Calculated properties

[r2SCAN molecular dynamics] α-quartz SiO2(0001) with a geminal silanol coverage of 9.7 nm⁻² after HCl addition at 2.8 nm⁻², one impact of a neutral 25 eV Ar atom, incident along the normal, aimed at a point 0.1 Å from the highest Si atom, on a line that passes 1.83 Å from H 1.2 Å above the top and 1.46 Å from H 0.7 Å above the top, slab at 0 K (remark: one trajectory, not a mean): largest depth attained by Ar along the inward normal from the uppermost host atom (negative above it) = -0.20 Å, minimum projectile–Cl separation during the impact = 2.57 Å, minimum projectile–H separation during the impact = 1.90 Å, minimum projectile–O separation during the impact = 1.84 Å, minimum projectile–Si separation during the impact = 1.70 Å
[r2SCAN molecular dynamics] molybdenum (110) with 0.5 monolayer of adsorbed oxygen in threefold hollow sites, forming a (2×1) superstructure, one impact of a neutral 50 eV Ar atom, incident at 75° from the normal, on a line that passes 1.74 Å from O 1.1 Å above the top and 1.92 Å from O 1.1 Å above the top, slab at 0 K (remark: one trajectory, not a mean): largest depth attained by Ar along the inward normal from the uppermost host atom (negative above it) = -2.36 Å, minimum projectile–Mo separation during the impact = 2.58 Å, minimum projectile–O separation during the impact = 1.66 Å, maximum recoil energy E_r,max of Mo slab atoms = 2.13 eV, maximum recoil energy E_r,max of O slab atoms = 4.33 eV
[r2SCAN molecular dynamics] rearranged amorphous Si3N4 with F and NH, one impact of a neutral 35 eV Ar atom, incident along the normal, aimed at a point 0.1 Å from the middle of the widest gap between the top atoms, on a line that passes 0.24 Å from H 1.7 Å below the top and 0.37 Å from N 2.5 Å below the top, slab at 0 K (remark: the slab is thin for this impact; one trajectory, not a mean; a learned potential made the glass): largest depth attained by Ar along the inward normal from the uppermost host atom (negative above it) = 3.07 Å